Calculated properties

Within ωB97M-V//ωB97X-D3(BJ), the gas-phase oxidative addition NbCp(CO)3 + CH4 → NbH(CH3)Cp(CO)3 (remark: this method missed its lab check on activation energies; part of the path wasn't followed, so the barrier may be higher) is found to have an activation enthalpy ΔH‡ at 298 K for the singlet pathway from isolated reactants of 65.5 kJ/mol.
a silicon vacancy (V_Si) near the interface of SiO$_2$ with (110)-oriented Si$_{0.75}$Ge$_{0.25}$ coherently strained to silicon (in Si$_{0.75}$Ge$_{0.25}$, 2.9 Å off interface 1, site with 2 Ge and 2 Si bonds, E$_F$ − E$_{VBM}$(Si$_{0.75}$Ge$_{0.25}$) = 0, Si as reservoir) was studied in r2SCAN (remark: one site in one model; not checked against measurements), where its E$_f$ (q = -2) equals 3.83 eV.
Within r2SCAN, diffusion of Cl along the Σ11 (113)[1$\bar{1}$0] symmetric tilt GB in fcc Ir (remark: this method missed its lab check) is found to have a sum of migration energy along [1$\bar{1}$0] and any defect formation energy of 2.40 eV, a sum of migration energy along [33$\bar{2}$] and any defect formation energy of 3.24 eV, an activation energy in the easiest direction minus the bulk value of -0.79 eV and a ΔQ + E$_{seg}$ for the direction of lowest activation energy, with ΔQ = Q$_{gb}$ − Q$_{bulk}$ of -1.82 eV.
Within HSE06, an Al$_\text{Zr}$-Ti$_\text{Hf}$ pair in ordered Hf$_{0.5}$Zr$_{0.5}$O$_2$ (Pc) (ordered alloy, lowest-energy configuration for each charge state) (remark: the pair may not be bound; the supercell may bias an open shell's anisotropy; not checked against measurements) is found to have a lowest principal value of the defect elastic dipole, q = -3, Fermi energy at the valence-band maximum (expansion positive) of -2.1 eV, an intermediate principal component of the defect elastic dipole in charge state -3, Fermi energy at the valence-band maximum, positive for a defect that expands the host of 2.4 eV and a largest principal elastic dipole component, q = -3, Fermi level referenced to and set at the VBM (positive sign for lattice dilation) of 11.4 eV.
A Ga atom (bonded to 4 O; 3.20 Å from the defect) at interstitial H (charge -1; as a hydroxyl; nearest metals Ga at 2.6 Å, Ga at 2.6 Å, Ga at 2.8 Å, Ga at 2.8 Å and In at 3.0 Å) in amorphous In-Ga-O with In:Ga = 1:5 was studied in r2SCAN (remark: not checked against measurements; a learned potential made the glass; the structure isn't a minimum in HSE06; metals trap two of the electrons, and in HSE06 such forms are almost never as stable as charge +1; includes a lasting rearrangement of the glass; without the cell's charged background, about 0.2 eV higher per unit of positive charge; with the core hole its sign may differ), where its initial-state Ga 1s core-level shift (CLS) from the mean Ga binding energy in the defect-free film equals -0.11 eV and its ΔE$_B$(Ga 1s, initial state) with respect to the same site in the defect-free cell equals 0.12 eV.
The reaction O-WCl5* + H2O → O-WCl4(OH)* + HCl (co-reactant's ligand exchange; following O-H* + WCl6 → O-WCl5* + HCl; the grafted W is bonded to one O of the surface) on SiO$_2$(101) (α-cristobalite, 4.9 single silanols/nm²) (cell area 1.63 nm²) was studied in transition-state theory on RPBE//r2SCAN+rVV10 (remark: r2SCAN+rVV10 missed its lab check on barriers), where its log10(r/s⁻¹) per free site from the gas at 1 Torr and 100 °C equals -12.1, its log10(r/s⁻¹) per free site from the gas at 1 Torr and 200 °C equals -9.3, its log10(r/s⁻¹) per free site from the gas at 1 Torr and 300 °C equals -7.4, its log10(r/s⁻¹) per free site from the gas at 1 Torr and 400 °C equals -6.0, its common logarithm of the rate coefficient in s⁻¹ for reaction from the adsorbed state at T = 100 °C equals -5.6 and its common logarithm of the rate coefficient in s⁻¹ for reaction from the adsorbed state at T = 200 °C equals -1.8.
the aqueous cleavage of the Ti-N bond of Ti(OH)3-NHTi(OH)3 (a cluster model of the oxidised surface of a nitride of Ti) by Cl⁻ (3 further explicit waters, etchant at 1 mol/L, a path on which the metal first binds the new group) was studied in LC-ωPBE-D3(BJ)/SMD//B3LYP-D4 (remark: this method missed its lab check; the metal has fewer neighbors than in many solids, so may react far more easily than its film; the metal may hold too few waters; ωB97M-V's barriers on metals are below measured ones; forms with a further bridge, which can be much lower, were left out), where its ΔG‡(25 °C, largest rise from reactants or any earlier minimum) equals 37.6 kJ/mol and its log10 of the pseudo-first-order Eyring rate constant per bond in s⁻¹ at 25 °C and 1 mol/L etchant equals 6.2.
Within r2SCAN+rVV10, a lone Mn adatom on 1.5% biaxially compressed Cu(111) (remark: not checked against measurements) is found to have an adatom migration barrier for hopping in the most favourable direction of 0.026 eV.
Within r2SCAN ΔSCF on r2SCAN+rVV10 geometries, an N atom (in C7H11HfN; bonded to 2 C and Hf, and to Hf of the surface) of the adsorbed product of the step O-H* + O-Hf(C5H5)(NMe2)2* → (O)2Hf(C5H5)(NMe2)* + HNMe2 (earlier: HfCp(NMe2)3 binds at O-H and loses NMe2 as HNMe2) on amorphous HfO$_2$ with a surface OH density of 6.7 nm⁻² (surface coverage 0.84 nm⁻²) (remark: not checked against measurements; one small patch, and a learned potential made the glass; the product may have lower forms) is found to have a core-level shift of N 1s, referenced to N bonded to 2 C and Hf in isolated HfCp(NMe2)3, mean of 3 such atoms of -0.41 eV, an initial-state part of the N 1s shift relative to N bonded to 2 C and Hf in gaseous HfCp(NMe2)3, a mean over 3 such atoms of 0.51 eV and a relaxation contribution to the N 1s BE shift relative to N bonded to 2 C and Hf in the free HfCp(NMe2)3 molecule, a mean over 3 such atoms of -0.92 eV.
One H2O molecule in glassy GeO$_2$ (most stable site in a single supercell, center 2.5 Å from the nearest unperturbed host atom, shortest guest–host distance d(H–O) = 2.04 Å) was studied in r2SCAN+rVV10 (remark: not checked against measurements; a learned potential made the glass), where its E$_{sol}$ (vs. free gas, < 0 if bound) equals -1.37 eV and its zero-point correction to the dissolution energy equals 0.12 eV.
Within PW6B95-D3(BJ)//ωB97X-D3(BJ), the gas-phase pre-insertion complex of MoOCl$_4$ and SiHCl leading to MoO(SiHCl$_2$)Cl$_3$ (multiplicity: singlet) (remark: not checked against measurements) is found to have a H$_{rel}$ (298 K, separated reactants as zero) of -92.9 kJ/mol.
an isolated W adatom on Mo(110) whose top layer contains Pb at a fraction of 1/4 was studied in r2SCAN+rVV10 (remark: this method missed its lab check on metal adatoms; the adatom is metastable, as it's lower once it enters or rearranges the surface; the added element's arrangement is assumed), where its adatom binding energy relative to the free atom (negative = bound) equals -5.543 eV.
the reaction Ru(dmbd)(CO)3* → Ru(CH3C(CH)C(CH2)CH3)(CO)3* + H* on Ru(0001) precovered with 7.5 NH per nm² (1.59 nm² cell, dmbd: 2,3-dimethylbutadiene) was studied in harmonic transition-state theory on rev-vdW-DF2 (remark: this method missed its lab check on clean surfaces' barriers; a ligand is bound by another atom than usual; the layer has a lower arrangement that the search missed; may be too fast, as any rise to the separated fragments isn't counted), where its log10 k$_{fwd}$ (s⁻¹) at 200 °C equals 4.3, its log10 k$_{fwd}$ (s⁻¹) at 300 °C equals 6.0 and its log10 k$_{fwd}$ (s⁻¹) at 400 °C equals 7.2.
The reaction S-H* + Si2Cl6 → S-Si(SiCl3)Cl2* + HCl (first ligand exchange; SiCl3 = trichlorosilyl) on mixed SH- and H-terminated Ge(100)-(2×1), one of each on every dimer, SH all on one side of the dimer row (1.28 nm² supercell) was studied in r2SCAN+rVV10 (remark: this method missed its lab check on barriers), where its activation energy from the adsorbed state equals 0.89 eV, its transition-state energy relative to the separated reactants equals 0.49 eV, its reverse activation energy from the adsorbed products equals 0.37 eV and its overall reaction barrier, maximum energy rise from any state to a subsequent state, including product desorption equals 0.89 eV.
the gas-phase protolysis Mo(N(CH3)2)4 + CH3CH(CH3)OH → Mo(CH3CH(CH3)O)(N(CH3)2)3 + HN(CH3)2 was studied in ωB97X-D3(BJ), where its Mo-O distance (new bond, first product) equals 1.90 Å, its Mayer bond order (MBO) of the newly formed Mo–O bond in the first product equals 0.88, its charge on Mo in the first product from Hirshfeld population analysis equals 0.66 e, its r(H–N) for the bond formed in the second product equals 1.01 Å and its Mayer's bond order for the new hydrogen-nitrogen bond in the second-listed product equals 0.98.
Within DD-PBE0, interstitial N$_2$ in a-In$_2$O$_3$ (averaged over sites bordering voids) (remark: a learned potential made the glass; not checked against measurements; a lower hop is often missed; one hop doesn't show how mobile it is; the sites that gave a value needn't be typical) is found to have a lowest E$_m$ (single N$_2$ hop, q = 0) of 1.49 eV.
B on Ga's site next to interstitial Ga in wurtzite GaN (P63mc) (charge 0, spin 1/2, about Cs symmetry, nucleus: N with 4 Ga at 1.92 to 1.96 Å, 3.92 Å from the atom with the most spin, mean of 2 alike) was studied in r2SCAN on HSE06 geometries (remark: in a test radical the isotropic part was over 25% off the all-electron value), where its ¹⁴N isotropic hyperfine coupling constant equals 12.0 MHz and its axial part b of the ¹⁴N hyperfine interaction (A∥ = a$_{iso}$ + 2b) equals 1.85 MHz.
Within r2SCAN, NbAl$_3$ (niobium trialuminide) (I4/mmm) (D0₂₂, ideal shear in the (110)[1$\bar{1}$0] system, relaxed (other stresses zero)) (remark: past the first instability in r2SCAN) is found to have a stiffness of the softest long-wavelength acoustic mode at a shear strain of 19.2% of 17.3 GPa.
Within rev-vdW-DF2, PH$_2$_ads → PH_ads + H_ads on silicon-terminated Mo$_5$Si$_3$(110) (remark: not checked against measurements) is found to have a reaction energy with each species adsorbed separately of 0.07 eV.
Within LAK on r2SCAN geometries, an O atom (bonded to 2 In and 2 Zn; 3.20 Å from the defect) at interstitial H (charge +1; as a hydroxyl; nearest metals Zn at 2.3 Å, Zn at 2.4 Å, In at 2.5 Å, Zn at 2.5 Å and Zn at 2.6 Å) in amorphous In-Zn-O with In:Zn = 1:2 (remark: such values missed their lab check; a learned potential made the glass) is found to have a ¹⁷O C_Q of -1.74 MHz.
A N$_\text{O}$-Zr$_\text{Ga}$ pair in beta-gallium(III) oxide (C2/m) (lowest formation energy configuration for each q) was studied in r2SCAN (remark: the pair may not be bound; not checked against measurements), where its relaxation volume of the defect with charge +2, electron chemical potential at the VBM equals 10.7 Å³, its V$_{rel}$ (q = +2, E$_F$ = CBM) equals 25.2 Å³, its strain derivative of the defect formation energy, dE_f/dε, for biaxial tension in the (001) plane, q = +2, E$_F$ at the VBM equals -341 meV/% and its dE_f/dε (uniaxial stress ∥ [100], tensile ε > 0, q = +2, E$_F$ = E$_{VBM}$) equals -123 meV/%.
Within HSE06, a Hf$_\text{Si}$-Mg$_\text{Si}$ pair in β-silicon nitride (μ$_{tot}$(q = 0) = 0 μB, μ$_{tot}$(q = -1) = 1 μB) is found to have a mass-weighted structural difference ΔQ = (Σ m$_i$ ΔR_i²)^½ between charge states 0 and -1 of 4.45 amu^½ Å and a ΔR$_{max}$ between charge states 0 and -1 of 0.88 Å.
Within r2SCAN with semicore states, an O atom (bonded to 1 In and 3 Zn at 1.92 to 2.11 Å) in a-In–Ga–Zn–O with cation ratio In:Ga:Zn = 1:3:6 (defect-free, melt-quenched sample 5) (remark: such values missed their lab check; a learned potential made the glass) is found to have a ¹⁷O C_Q of -2.87 MHz.
Si on Hf's site near the interface of amorphous HfO2 on amorphous SiO2 (0.3 Å into the amorphous HfO2 from interface 2, at a site bonded to 7 O) was studied in HISS (remark: one site in one model; shallow levels aren't counted), where its stable charge state q at E$_F$ = E$_V$ (amorphous HfO$_2$) equals 2 e and its stable charge state at the CBM of amorphous HfO$_2$ equals -2 e.
Within r2SCAN+rVV10, a C atom (bonded to H and 2 C; one of 3 alike) of intact adsorbed pyridine on hydroxylated w-ZnO(0001) with a bridging OH coverage of 5.6 nm⁻² (surface coverage 0.92 nm⁻²) (remark: the slab has an unscreened polarization field; a bond of the surface opens) is found to have a C-H bond distance of 1.08 Å, a lower end of the C–C bond-length range of 1.38 Å, a maximum C–C bond length of 1.39 Å and a height along the surface normal, measured from the adsorbate-free slab's topmost heavy atom of 2.5 Å.
The reaction NH3(g) + CH3* → NH2* + CH4(g) (exchange with a surface group; the molecule's H atom bonds to the surface group's C atom, and the rest of the molecule stays on the surface) at a surface In atom on otherwise clean InN(11-20) (a neighbouring N bears H, 1.40 nm² cell) was studied in RPBE//r2SCAN+rVV10 (remark: not checked against measurements), where its activation energy from the adsorbed state equals 1.70 eV, its transition-state energy relative to the separated reactants equals 0.84 eV and its reverse activation energy from the adsorbed products equals 0.70 eV.
Ni interstitial in a-SrTiO$_3$ (E$_F$ − E$_{VBM}$ = E$_g$/2) was studied in HSE06 on r2SCAN geometries (remark: not checked against measurements; a learned potential made the glass), where its most stable charge state equals 2 e.
Within r2SCAN ΔSCF on r2SCAN+rVV10 geometries, a C atom (bonded to 2 H and 2 C; 3.0 Å above the adsorbate-free surface's top heavy atom) of intact adsorbed BuSH on uncovered, distorted (100) face of TaN in its cubic phase (surface coverage 0.65 nm⁻²) (remark: not checked against measurements; the thin slab distorts; the surface is metastable, as it has a lower form; the slab is probably too thin, so it may be 0.4 eV off; the hole is probably overscreened in this small cell) is found to have a core-level C 1s binding-energy shift (relative to C bonded to 2 H and 2 C in gaseous BuSH, 1.52 and 1.53 Å from its heavy neighbours, after adding the adsorbate-free surface's work function) of -1.24 eV and a final-state (screening) part of the C 1s shift (relative to C bonded to 2 H and 2 C in gaseous BuSH, 1.52 and 1.53 Å from its heavy neighbours, after adding the adsorbate-free surface's work function) of -1.96 eV.
Within r2SCAN with a full core hole, an O atom (of a hydroxyl; neighbours Ga at 1.90 Å (which has 4 O), Ga at 1.93 Å (4 O); H at 1.000 Å; 1.0 Å from the defect) at interstitial H (charge +1; as a hydroxyl; nearest metals Ga at 2.4 Å, Zn at 2.5 Å, Ga at 2.5 Å, Ga at 2.6 Å and Zn at 3.3 Å) in amorphous Ga-Zn-O with Ga:Zn = 2:1 (1 eV smearing, energy calibration from the experimental ZnO peak position) (remark: not checked against measurements; a learned potential made the glass) is found to have an oxygen K-edge photoabsorption cross section at peak 1 of 2 of 1.13 Mb and an O K-edge absorption cross section at the 2nd of 2 peaks of 1.47 Mb.
Within HSE06 on r2SCAN geometries, an O atom (bonded to 2 In, 1 Ga and 1 Zn; to 2 In and 1 Ga without the defect; 2.94 Å from the defect) at an O vacancy holding two H (charge 0; as two H on metals; the missing O was bonded to 1 In, 1 Ga and 1 Zn; nearest metals Ga at 1.7 Å, Zn at 2.1 Å, In at 2.2 Å, Zn at 3.4 Å and Ga at 3.5 Å) in a-In–Ga–Zn–O with cation ratio In:Ga:Zn = 2:1:2 (remark: such values missed their lab check; a learned potential made the glass) is found to have a ¹⁷O C_Q of -3.17 MHz.
A Zn atom (bonded to 5 O at 1.98 to 2.20 Å) in a-In–Ga–Zn–O with cation ratio In:Ga:Zn = 2:1:3 (defect-free, melt-quenched sample 4) was studied in LAK on r2SCAN geometries (remark: such values missed their lab check; a learned potential made the glass), where its ⁶⁷Zn quadrupolar coupling constant C_Q equals -13.4 MHz.
An O atom (bonded to 1 Ga and 2 Zn; 3.76 Å from the defect) at an O vacancy (charge 0; the missing O was bonded to 1 Ga and 3 Zn; nearest metals Zn at 1.4 Å, Zn at 1.8 Å, Zn at 2.1 Å, Ga at 2.2 Å and Ga at 3.5 Å) in amorphous Ga-Zn-O with Ga:Zn = 1:1 was studied in r2SCAN (remark: such values missed their lab check; a learned potential made the glass), where its ¹⁷O C_Q equals 5.03 MHz and its asymmetry η$_Q$ of the quadrupole coupling tensor equals 0.24.